Calculated properties

CeNi2As2 (P4/nmm) | r2SCAN | magnetic moment: 0.00 μB per atom